| Compound | Symmetry | Method | Result |
|---|---|---|---|
| tetragonal LiMgPdAl | P4/nmm | r2SCAN | phonon-limited resistivity at 300 K along the best direction in r2SCAN 6.41 μΩ cm |
| tetragonal Li3Pt2H3 | I4/mmm | r2SCAN | phonon-limited resistivity at 300 K along the best direction in r2SCAN 8.96 μΩ cm; ratio of the highest to the lowest resistivity by direction in r2SCAN 1.25; phonon-limited resistivity at 77 K by Ziman's formula in r2SCAN 1.03 μΩ cm; rise of the phonon-limited resistivity with temperature at 300 K in r2SCAN 0.50 % per K; Drude lifetime of the electrons at 300 K in r2SCAN 19.8 fs; plasma energy in r2SCAN 5.07 eV |
| Sc2GeTe | R-3m | r2SCAN | phonon-limited resistivity at 300 K along the best direction in r2SCAN 23.86 μΩ cm; ratio of the highest to the lowest resistivity by direction in r2SCAN 1.06; phonon-limited resistivity at 77 K by Ziman's formula in r2SCAN 3.03 μΩ cm; rise of the phonon-limited resistivity with temperature at 300 K in r2SCAN 0.38 % per K; Drude lifetime of the electrons at 300 K in r2SCAN 42.8 fs; plasma energy in r2SCAN 2.17 eV |
| Li2Cu2H | R-3m | r2SCAN | phonon-limited resistivity at 300 K along the best direction in r2SCAN 4.06 μΩ cm; ratio of the highest to the lowest resistivity by direction in r2SCAN 9.39; phonon-limited resistivity at 77 K by Ziman's formula in r2SCAN 0.83 μΩ cm; rise of the phonon-limited resistivity with temperature at 300 K in r2SCAN 0.39 % per K; Drude lifetime of the electrons at 300 K in r2SCAN 21.8 fs; plasma energy in r2SCAN 6.23 eV |
| tetragonal AcNiGe3 | I4mm | r2SCAN | phonon-limited resistivity at 300 K along the best direction in r2SCAN 10.58 μΩ cm; ratio of the highest to the lowest resistivity by direction in r2SCAN 3.58; phonon-limited resistivity at 77 K by Ziman's formula 2.29 μΩ cm; rise of the phonon-limited resistivity with temperature at 300 K in r2SCAN 0.358 % per K; Drude lifetime of the electrons at 300 K in r2SCAN 15.8 fs; plasma energy in r2SCAN 4.71 eV |
| SrPd3H2 | R-3m | r2SCAN | phonon-limited resistivity at 300 K along the best direction in r2SCAN 10.94 μΩ cm; ratio of the highest to the lowest resistivity by direction in r2SCAN 2.49; phonon-limited resistivity at 77 K by Ziman's formula in r2SCAN 3.68 μΩ cm; rise of the phonon-limited resistivity with temperature at 300 K 0.384 % per K; Drude lifetime of the electrons at 300 K in r2SCAN 24.1 fs; plasma energy in r2SCAN 3.34 eV |
| VTc | Pm-3m | r2SCAN | phonon-limited resistivity at 300 K along the best direction in r2SCAN 6.05 μΩ cm; ratio of the highest to the lowest resistivity by direction in r2SCAN 1; phonon-limited resistivity at 77 K by Ziman's formula in r2SCAN 0.54 μΩ cm; rise of the phonon-limited resistivity with temperature at 300 K in r2SCAN 0.40 % per K; Drude lifetime of the electrons at 300 K in r2SCAN 27.3 fs; plasma energy in r2SCAN 5.44 eV |
| tetragonal MgAgGe | P4/nmm | r2SCAN | phonon-limited resistivity at 300 K along the best direction in r2SCAN 11.94 μΩ cm; ratio of the highest to the lowest resistivity by direction in r2SCAN 1.49; phonon-limited resistivity at 77 K by Ziman's formula in r2SCAN 2.35 μΩ cm; rise of the phonon-limited resistivity with temperature at 300 K in r2SCAN 0.355 % per K; Drude lifetime of the electrons at 300 K in r2SCAN 12.2 fs; plasma energy in r2SCAN 5.46 eV |